DFT results

SevenNet-0+D3(BJ) (machine-learned potential) run on BiSbSi₂O₇ [No. 5] finished: E_f = -2.17 eV per atom
MACE-MPA-0 (machine-learned potential) run on CuBi₂S₄ [No. 12] finished: E_f = -0.27 eV per atom
DFT (LDA) run on Li₂TlAsS₄ [No. 121] finished: E_f = -0.81 eV per atom
r²SCAN+D3(BJ) run on WMoS₂Se₂ [No. 26], nanosheet, 1 layer finished: E_f = -0.77 eV per atom
SevenNet-l3i5 (machine-learned potential) run on Ni3Pt5Pd6Al2 [C2] finished: E_f = -0.33 eV per atom
rev-vdW-DF2 run on AgH3NBr [P21/m] (remark: doubtful: it includes the strain energy of another functional's geometry) finished: E_f = -0.42 eV per atom
DFT (r2SCAN) run on Mn2Co3Si [Cmmm] finished: E_f = -0.36 eV per atom
r²SCAN+D3(BJ)-ATM+SOC run on Au₃Ag₂Zn₂ [No. 12] (remark: doubtful: it includes the strain energy of another functional's geometry) finished: E_f = -0.12 eV per atom
r²SCAN+SOC run on Y₅GaAl₄ [No. 123] (remark: doubtful: it includes the strain energy of another functional's geometry) finished: E_f = -0.50 eV per atom
HSE06+D3(BJ) run on SnSb₃Te₆ [No. 8], nanosheet, 1 layer (remark: doubtful: it includes the strain energy of another functional's geometry) finished: E_f = -0.01 eV per atom
SevenNet-0 (machine-learned potential) run on Rh₂Co₃ [No. 139] finished: E_f = 0.04 eV per atom
r²SCAN+SOC run on Zr₃Au₂In [No. 123] (remark: doubtful: it includes the strain energy of another functional's geometry) finished: E_f = -0.53 eV per atom
DFT (r2SCAN) run on V8AlGa3 [Immm] finished: E_f = -0.24 eV per atom
PET-OMAD-S (machine-learned potential) run on Ta₃Mo [No. 74] finished: E_f = -0.07 eV per atom
hybrid DFT (HSE06) run on MgZnSe₂ [No. 122] finished: E_f = -1.13 eV per atom
optPBE-vdW run on Re₆Fe₆AlGa₃ [No. 42] (remark: doubtful: it includes the strain energy of another functional's geometry) finished: E_f = 0.11 eV per atom